Na2MgC2O6 (space group R-3) (at 7.5 GPa) was studied in r2SCAN, where its static k value equals 5.6.

Within PBE, Zr3Si3N8 (space group R3) (+0.5% uniaxial strain along [0001]) is found to have a direction-averaged hole mass mh (harmonic mean) of 1.972 m_e, a ΔE vs. the undeformed cell of 0.273 meV atom⁻¹ and a σ (uniaxial, tension positive) of 1.506 GPa.

W2Mo2Se3Te5 (space group Pm) (+1.12% shear strain between [100] and [010]) was studied in rev-vdW-DF2, where its N(E) within ~0.4 eV of EF equals 0.304 states/eV per atom.

InCu7O4 (space group C2/m) was studied in PBEsol, where its lowest optical-branch frequency at the BZ center (negative for an imaginary mode) equals 32.93 cm⁻¹.

Y4MgZnSe8 (space group F-43m) was studied in PBE0@PBE, where its theoretical Eg equals 2.26 eV.

Within PBEsol, Ag2Li4BiSb (space group P4/nmm) (-0.5% uniaxial strain along [100]) is found to have a volume per atom of 17.7 Å3/atom.

When SrS (Fm-3m) is measured, the zone-centre TO phonon is 194 cm⁻¹ (NaCl type). rock-salt SrS (space group Fm-3m) was studied in PBE (remark: without LO-TO splitting), where its highest Γ-point phonon frequency equals 174 cm⁻¹.

K2MnPI (space group Ima2) (+1% biaxial strain in the (100) plane) was studied in PBE (remark: not the ground state), where its lattice parameter a equals 6.654 Å, its unit-cell parameter b equals 7.687 Å, its c-axis length equals 13.67 Å, its density equals 2.764 g/cm^3, its average nearest-neighbor distance equals 2.934 Å and its minimum first-shell coordination distance d_min of P equals 2.368 Å.

TaP (space group I41md) was studied in PBE, where its volume per atom equals 15.9 Å3/atom.

Within GFN1-xTB (tight binding), Ga2Al2PAs3 (space group R3m) is found to have a volume per atom of 22.4 Å3/atom.

Within PET-OMat-S (machine-learned potential), rhombohedral double perovskite Ba2LaIrO6 is found to have a volume per atom of 16.2 Å3/atom.

Within r2SCAN, TiRu3Al6 (space group Amm2) (at 5 GPa) is found to have a N(E) within ~0.2 eV of EF of 0.336 states/eV per atom.